Computed values

formula	space group	case	method	surface formation energy [J m⁻²]
CaBi₂O₄	C2/m, #12	(0 0 1) surface, 6.1 Å thick film	hybrid DFT (HSE06)	0.19